Relaxed structures from a DFT study of HNMe2 adsorbed on graphite(0001)

They can include metastable forms and reference structures, such as a clean host or a free molecule. Learned potentials proposed many of the starting structures, and made any amorphous part.

A slab (C152H7N), relaxed in r2SCAN+rVV10 with the first 100 atoms held:
160
Lattice="12.2736 0 0 -6.1368 10.6293 0 0 0 28" pbc="T T F"
C 0 0 5
C 2.455 0 5
C 4.909 0 5
C 7.364 0 5
C 9.819 0 5
C 0 1.417 5
C 2.455 1.417 5
C 4.909 1.417 5
C 7.364 1.417 5
C 9.819 1.417 5
C -1.227 2.126 5
C 1.227 2.126 5
C 3.682 2.126 5
C 6.137 2.126 5
C 8.591 2.126 5
C -1.227 3.543 5
C 1.227 3.543 5
C 3.682 3.543 5
C 6.137 3.543 5
C 8.591 3.543 5
C -2.455 4.252 5
C 0 4.252 5
C 2.455 4.252 5
C 4.909 4.252 5
C 7.364 4.252 5
C -2.455 5.669 5
C 0 5.669 5
C 2.455 5.669 5
C 4.909 5.669 5
C 7.364 5.669 5
C -3.682 6.378 5
C -1.227 6.378 5
C 1.227 6.378 5
C 3.682 6.378 5
C 6.137 6.378 5
C -3.682 7.795 5
C -1.227 7.795 5
C 1.227 7.795 5
C 3.682 7.795 5
C 6.137 7.795 5
C -4.909 8.503 5
C -2.455 8.503 5
C 0 8.503 5
C 2.455 8.503 5
C 4.909 8.503 5
C -4.909 9.921 5
C -2.455 9.921 5
C 0 9.921 5
C 2.455 9.921 5
C 4.909 9.921 5
C 0 0 8.342
C 2.455 0 8.342
C 4.909 0 8.342
C 7.364 0 8.342
C 9.819 0 8.342
C 1.227 0.709 8.342
C 3.682 0.709 8.342
C 6.137 0.709 8.342
C 8.591 0.709 8.342
C 11.046 0.709 8.342
C -1.227 2.126 8.342
C 1.227 2.126 8.342
C 3.682 2.126 8.342
C 6.137 2.126 8.342
C 8.591 2.126 8.342
C 0 2.834 8.342
C 2.455 2.834 8.342
C 4.909 2.834 8.342
C 7.364 2.834 8.342
C 9.819 2.834 8.342
C -2.455 4.252 8.342
C 0 4.252 8.342
C 2.455 4.252 8.342
C 4.909 4.252 8.342
C 7.364 4.252 8.342
C -1.227 4.96 8.342
C 1.227 4.96 8.342
C 3.682 4.96 8.342
C 6.137 4.96 8.342
C 8.591 4.96 8.342
C -3.682 6.378 8.342
C -1.227 6.378 8.342
C 1.227 6.378 8.342
C 3.682 6.378 8.342
C 6.137 6.378 8.342
C -2.455 7.086 8.342
C 0 7.086 8.342
C 2.455 7.086 8.342
C 4.909 7.086 8.342
C 7.364 7.086 8.342
C -4.909 8.503 8.342
C -2.455 8.503 8.342
C 0 8.503 8.342
C 2.455 8.503 8.342
C 4.909 8.503 8.342
C -3.682 9.212 8.342
C -1.227 9.212 8.342
C 1.227 9.212 8.342
C 3.682 9.212 8.342
C 6.137 9.212 8.342
C 0.081 1.387 11.693
C 2.534 1.386 11.695
C 4.99 1.386 11.707
C 7.445 1.386 11.71
C 9.901 1.386 11.704
C -1.146 2.095 11.695
C 1.307 2.095 11.686
C 3.762 2.094 11.701
C 6.217 2.094 11.709
C 8.673 2.095 11.708
C -1.146 3.511 11.692
C 1.307 3.511 11.686
C 3.762 3.511 11.703
C 6.217 3.512 11.71
C 8.673 3.512 11.708
C -2.373 4.22 11.702
C 0.08 4.22 11.685
C 2.534 4.22 11.698
C 4.99 4.22 11.709
C 7.445 4.22 11.71
C -2.374 5.637 11.705
C 0.081 5.636 11.693
C 2.535 5.638 11.703
C 4.99 5.638 11.71
C 7.445 5.637 11.711
C -3.601 6.346 11.71
C -1.147 6.346 11.702
C 1.308 6.346 11.7
C 3.763 6.346 11.708
C 6.217 6.346 11.711
C -3.601 7.763 11.71
C -1.147 7.763 11.707
C 1.308 7.763 11.707
C 3.763 7.763 11.71
C 6.218 7.763 11.711
C -4.829 8.472 11.71
C -2.374 8.472 11.709
C 0.081 8.472 11.707
C 2.535 8.472 11.709
C 4.99 8.472 11.71
C -4.829 9.889 11.706
C -2.374 9.889 11.708
C 0.081 9.889 11.709
C 2.536 9.889 11.71
C 4.99 9.889 11.708
C -6.056 10.599 11.703
C -3.602 10.598 11.703
C -1.147 10.598 11.708
C 1.308 10.598 11.71
C 3.763 10.598 11.708
H 2.33 2.712 14.44
H 1.065 4.832 14.439
N 0.28 2.925 14.73
H 1.474 1.209 14.796
H -0.664 4.791 14.795
C 1.535 2.27 15.048
C 0.299 4.342 15.047
H -0.481 2.471 15.22
H 1.836 2.363 16.105
H 0.525 4.562 16.104

A slab (C152H7N), relaxed in r2SCAN+rVV10 with the first 100 atoms held:
160
Lattice="12.2736 0 0 -6.1368 10.6293 0 0 0 28" pbc="T T F"
C 0 0 5
C 2.455 0 5
C 4.909 0 5
C 7.364 0 5
C 9.819 0 5
C 0 1.417 5
C 2.455 1.417 5
C 4.909 1.417 5
C 7.364 1.417 5
C 9.819 1.417 5
C -1.227 2.126 5
C 1.227 2.126 5
C 3.682 2.126 5
C 6.137 2.126 5
C 8.591 2.126 5
C -1.227 3.543 5
C 1.227 3.543 5
C 3.682 3.543 5
C 6.137 3.543 5
C 8.591 3.543 5
C -2.455 4.252 5
C 0 4.252 5
C 2.455 4.252 5
C 4.909 4.252 5
C 7.364 4.252 5
C -2.455 5.669 5
C 0 5.669 5
C 2.455 5.669 5
C 4.909 5.669 5
C 7.364 5.669 5
C -3.682 6.378 5
C -1.227 6.378 5
C 1.227 6.378 5
C 3.682 6.378 5
C 6.137 6.378 5
C -3.682 7.795 5
C -1.227 7.795 5
C 1.227 7.795 5
C 3.682 7.795 5
C 6.137 7.795 5
C -4.909 8.503 5
C -2.455 8.503 5
C 0 8.503 5
C 2.455 8.503 5
C 4.909 8.503 5
C -4.909 9.921 5
C -2.455 9.921 5
C 0 9.921 5
C 2.455 9.921 5
C 4.909 9.921 5
C 0 0 8.342
C 2.455 0 8.342
C 4.909 0 8.342
C 7.364 0 8.342
C 9.819 0 8.342
C 1.227 0.709 8.342
C 3.682 0.709 8.342
C 6.137 0.709 8.342
C 8.591 0.709 8.342
C 11.046 0.709 8.342
C -1.227 2.126 8.342
C 1.227 2.126 8.342
C 3.682 2.126 8.342
C 6.137 2.126 8.342
C 8.591 2.126 8.342
C 0 2.834 8.342
C 2.455 2.834 8.342
C 4.909 2.834 8.342
C 7.364 2.834 8.342
C 9.819 2.834 8.342
C -2.455 4.252 8.342
C 0 4.252 8.342
C 2.455 4.252 8.342
C 4.909 4.252 8.342
C 7.364 4.252 8.342
C -1.227 4.96 8.342
C 1.227 4.96 8.342
C 3.682 4.96 8.342
C 6.137 4.96 8.342
C 8.591 4.96 8.342
C -3.682 6.378 8.342
C -1.227 6.378 8.342
C 1.227 6.378 8.342
C 3.682 6.378 8.342
C 6.137 6.378 8.342
C -2.455 7.086 8.342
C 0 7.086 8.342
C 2.455 7.086 8.342
C 4.909 7.086 8.342
C 7.364 7.086 8.342
C -4.909 8.503 8.342
C -2.455 8.503 8.342
C 0 8.503 8.342
C 2.455 8.503 8.342
C 4.909 8.503 8.342
C -3.682 9.212 8.342
C -1.227 9.212 8.342
C 1.227 9.212 8.342
C 3.682 9.212 8.342
C 6.137 9.212 8.342
C 0.061 1.373 11.686
C 2.516 1.374 11.693
C 4.971 1.374 11.706
C 7.425 1.373 11.708
C 9.88 1.373 11.699
C -1.166 2.082 11.695
C 1.288 2.083 11.691
C 3.744 2.082 11.702
C 6.198 2.082 11.708
C 8.653 2.082 11.706
C -1.166 3.499 11.703
C 1.288 3.5 11.702
C 3.743 3.499 11.706
C 6.198 3.499 11.708
C 8.653 3.499 11.708
C -2.394 4.208 11.708
C 0.061 4.208 11.705
C 2.516 4.208 11.706
C 4.971 4.208 11.708
C 7.425 4.208 11.709
C -2.394 5.625 11.71
C 0.061 5.625 11.71
C 2.516 5.625 11.709
C 4.971 5.625 11.708
C 7.425 5.625 11.708
C -3.621 6.334 11.708
C -1.166 6.334 11.71
C 1.288 6.334 11.71
C 3.743 6.334 11.708
C 6.198 6.334 11.706
C -3.621 7.751 11.704
C -1.166 7.751 11.71
C 1.289 7.751 11.71
C 3.743 7.751 11.707
C 6.198 7.751 11.7
C -4.849 8.46 11.696
C -2.394 8.46 11.706
C 0.061 8.46 11.71
C 2.516 8.46 11.708
C 4.971 8.46 11.7
C -4.849 9.877 11.687
C -2.393 9.877 11.702
C 0.061 9.877 11.709
C 2.516 9.877 11.706
C 4.97 9.877 11.697
C -6.076 10.585 11.686
C -3.621 10.585 11.692
C -1.166 10.586 11.706
C 1.288 10.586 11.708
C 3.743 10.586 11.7
H 1.457 0.768 14.077
H 11.253 0.78 14.419
H 6.316 9.277 14.42
H -0.141 2.259 14.875
H -4.239 9.259 14.885
N 1.04 0.535 14.969
C -0.247 1.195 15.09
C -5.205 9.723 15.094
H -0.613 1.093 16.115
H 6.786 9.466 16.118

A slab (C152H7N), relaxed in r2SCAN+rVV10 with the first 100 atoms held:
160
Lattice="12.2736 0 0 -6.1368 10.6293 0 0 0 28" pbc="T T F"
C 0 0 5
C 2.455 0 5
C 4.909 0 5
C 7.364 0 5
C 9.819 0 5
C 0 1.417 5
C 2.455 1.417 5
C 4.909 1.417 5
C 7.364 1.417 5
C 9.819 1.417 5
C -1.227 2.126 5
C 1.227 2.126 5
C 3.682 2.126 5
C 6.137 2.126 5
C 8.591 2.126 5
C -1.227 3.543 5
C 1.227 3.543 5
C 3.682 3.543 5
C 6.137 3.543 5
C 8.591 3.543 5
C -2.455 4.252 5
C 0 4.252 5
C 2.455 4.252 5
C 4.909 4.252 5
C 7.364 4.252 5
C -2.455 5.669 5
C 0 5.669 5
C 2.455 5.669 5
C 4.909 5.669 5
C 7.364 5.669 5
C -3.682 6.378 5
C -1.227 6.378 5
C 1.227 6.378 5
C 3.682 6.378 5
C 6.137 6.378 5
C -3.682 7.795 5
C -1.227 7.795 5
C 1.227 7.795 5
C 3.682 7.795 5
C 6.137 7.795 5
C -4.909 8.503 5
C -2.455 8.503 5
C 0 8.503 5
C 2.455 8.503 5
C 4.909 8.503 5
C -4.909 9.921 5
C -2.455 9.921 5
C 0 9.921 5
C 2.455 9.921 5
C 4.909 9.921 5
C 0 0 8.342
C 2.455 0 8.342
C 4.909 0 8.342
C 7.364 0 8.342
C 9.819 0 8.342
C 1.227 0.709 8.342
C 3.682 0.709 8.342
C 6.137 0.709 8.342
C 8.591 0.709 8.342
C 11.046 0.709 8.342
C -1.227 2.126 8.342
C 1.227 2.126 8.342
C 3.682 2.126 8.342
C 6.137 2.126 8.342
C 8.591 2.126 8.342
C 0 2.834 8.342
C 2.455 2.834 8.342
C 4.909 2.834 8.342
C 7.364 2.834 8.342
C 9.819 2.834 8.342
C -2.455 4.252 8.342
C 0 4.252 8.342
C 2.455 4.252 8.342
C 4.909 4.252 8.342
C 7.364 4.252 8.342
C -1.227 4.96 8.342
C 1.227 4.96 8.342
C 3.682 4.96 8.342
C 6.137 4.96 8.342
C 8.591 4.96 8.342
C -3.682 6.378 8.342
C -1.227 6.378 8.342
C 1.227 6.378 8.342
C 3.682 6.378 8.342
C 6.137 6.378 8.342
C -2.455 7.086 8.342
C 0 7.086 8.342
C 2.455 7.086 8.342
C 4.909 7.086 8.342
C 7.364 7.086 8.342
C -4.909 8.503 8.342
C -2.455 8.503 8.342
C 0 8.503 8.342
C 2.455 8.503 8.342
C 4.909 8.503 8.342
C -3.682 9.212 8.342
C -1.227 9.212 8.342
C 1.227 9.212 8.342
C 3.682 9.212 8.342
C 6.137 9.212 8.342
C -0.011 1.358 11.696
C 2.443 1.358 11.701
C 4.898 1.358 11.714
C 7.353 1.358 11.718
C 9.808 1.358 11.712
C 1.216 2.066 11.701
C 3.669 2.066 11.71
C 6.125 2.067 11.717
C 8.58 2.067 11.717
C 11.036 2.066 11.706
C -1.239 3.484 11.713
C 1.216 3.483 11.711
C 3.67 3.484 11.714
C 6.125 3.484 11.716
C 8.58 3.484 11.717
C -0.011 4.192 11.715
C 2.443 4.192 11.715
C 4.898 4.192 11.716
C 7.353 4.193 11.716
C 9.808 4.192 11.717
C -2.466 5.61 11.716
C -0.011 5.61 11.718
C 2.443 5.61 11.717
C 4.898 5.61 11.715
C 7.353 5.61 11.713
C -1.239 6.318 11.717
C 1.216 6.318 11.718
C 3.671 6.318 11.716
C 6.125 6.319 11.711
C 8.58 6.319 11.713
C -3.694 7.736 11.706
C -1.239 7.736 11.716
C 1.216 7.736 11.719
C 3.671 7.736 11.715
C 6.126 7.736 11.704
C -2.467 8.444 11.71
C -0.012 8.444 11.718
C 2.443 8.444 11.718
C 4.898 8.444 11.708
C 7.353 8.446 11.696
C -4.921 9.862 11.689
C -2.467 9.862 11.706
C -0.012 9.862 11.717
C 2.443 9.862 11.717
C 4.899 9.862 11.705
C -3.694 10.57 11.696
C -1.239 10.57 11.713
C 1.216 10.57 11.718
C 3.671 10.57 11.712
C 6.127 10.57 11.693
H 11.261 0.503 14.459
H 6.587 9.12 14.453
N 1.052 0.465 14.739
H -3.965 9.326 14.785
H -0.292 2.064 14.855
C -0.257 0.996 15.077
C -4.963 9.681 15.051
H 1.77 0.986 15.227
H 11.733 0.845 16.132
H -5.151 9.438 16.11

A slab (C152H7N), relaxed in r2SCAN+rVV10 with the first 100 atoms held:
160
Lattice="12.2736 0 0 -6.1368 10.6293 0 0 0 28" pbc="T T F"
C 0 0 5
C 2.455 0 5
C 4.909 0 5
C 7.364 0 5
C 9.819 0 5
C 0 1.417 5
C 2.455 1.417 5
C 4.909 1.417 5
C 7.364 1.417 5
C 9.819 1.417 5
C -1.227 2.126 5
C 1.227 2.126 5
C 3.682 2.126 5
C 6.137 2.126 5
C 8.591 2.126 5
C -1.227 3.543 5
C 1.227 3.543 5
C 3.682 3.543 5
C 6.137 3.543 5
C 8.591 3.543 5
C -2.455 4.252 5
C 0 4.252 5
C 2.455 4.252 5
C 4.909 4.252 5
C 7.364 4.252 5
C -2.455 5.669 5
C 0 5.669 5
C 2.455 5.669 5
C 4.909 5.669 5
C 7.364 5.669 5
C -3.682 6.378 5
C -1.227 6.378 5
C 1.227 6.378 5
C 3.682 6.378 5
C 6.137 6.378 5
C -3.682 7.795 5
C -1.227 7.795 5
C 1.227 7.795 5
C 3.682 7.795 5
C 6.137 7.795 5
C -4.909 8.503 5
C -2.455 8.503 5
C 0 8.503 5
C 2.455 8.503 5
C 4.909 8.503 5
C -4.909 9.921 5
C -2.455 9.921 5
C 0 9.921 5
C 2.455 9.921 5
C 4.909 9.921 5
C 0 0 8.342
C 2.455 0 8.342
C 4.909 0 8.342
C 7.364 0 8.342
C 9.819 0 8.342
C 1.227 0.709 8.342
C 3.682 0.709 8.342
C 6.137 0.709 8.342
C 8.591 0.709 8.342
C 11.046 0.709 8.342
C -1.227 2.126 8.342
C 1.227 2.126 8.342
C 3.682 2.126 8.342
C 6.137 2.126 8.342
C 8.591 2.126 8.342
C 0 2.834 8.342
C 2.455 2.834 8.342
C 4.909 2.834 8.342
C 7.364 2.834 8.342
C 9.819 2.834 8.342
C -2.455 4.252 8.342
C 0 4.252 8.342
C 2.455 4.252 8.342
C 4.909 4.252 8.342
C 7.364 4.252 8.342
C -1.227 4.96 8.342
C 1.227 4.96 8.342
C 3.682 4.96 8.342
C 6.137 4.96 8.342
C 8.591 4.96 8.342
C -3.682 6.378 8.342
C -1.227 6.378 8.342
C 1.227 6.378 8.342
C 3.682 6.378 8.342
C 6.137 6.378 8.342
C -2.455 7.086 8.342
C 0 7.086 8.342
C 2.455 7.086 8.342
C 4.909 7.086 8.342
C 7.364 7.086 8.342
C -4.909 8.503 8.342
C -2.455 8.503 8.342
C 0 8.503 8.342
C 2.455 8.503 8.342
C 4.909 8.503 8.342
C -3.682 9.212 8.342
C -1.227 9.212 8.342
C 1.227 9.212 8.342
C 3.682 9.212 8.342
C 6.137 9.212 8.342
C 0.046 1.301 11.693
C 2.501 1.301 11.693
C 4.956 1.301 11.707
C 7.41 1.301 11.711
C 9.865 1.301 11.707
C 1.273 2.01 11.694
C 3.729 2.01 11.703
C 6.183 2.01 11.711
C 8.638 2.01 11.711
C 11.092 2.01 11.703
C -1.181 3.427 11.707
C 1.273 3.427 11.703
C 3.728 3.427 11.707
C 6.183 3.427 11.712
C 8.638 3.427 11.711
C 0.046 4.136 11.706
C 2.501 4.136 11.707
C 4.956 4.136 11.711
C 7.41 4.136 11.712
C 9.865 4.136 11.71
C -2.409 5.553 11.71
C 0.046 5.553 11.709
C 2.501 5.553 11.709
C 4.956 5.553 11.71
C 7.41 5.553 11.71
C -1.181 6.261 11.709
C 1.273 6.261 11.709
C 3.728 6.261 11.709
C 6.183 6.261 11.709
C 8.638 6.261 11.709
C -3.636 7.678 11.703
C -1.181 7.678 11.708
C 1.273 7.678 11.71
C 3.728 7.678 11.708
C 6.183 7.678 11.703
C -2.409 8.387 11.702
C 0.046 8.387 11.709
C 2.501 8.387 11.709
C 4.956 8.387 11.702
C 7.41 8.387 11.699
C -4.863 9.804 11.689
C -2.409 9.804 11.697
C 0.046 9.804 11.71
C 2.501 9.804 11.709
C 4.955 9.804 11.697
C -3.636 10.513 11.688
C -1.181 10.513 11.705
C 1.273 10.513 11.711
C 3.728 10.513 11.705
C 6.183 10.513 11.689
H 1.293 0.809 14.073
H -3.575 9.316 14.444
H 6.248 9.267 14.438
H 11.498 0.115 14.886
H 3.386 0.202 14.888
N 1.302 0.343 14.971
C -3.614 10.2 15.106
C 6.25 10.15 15.102
H -3.52 9.845 16.135
H 6.171 9.788 16.13
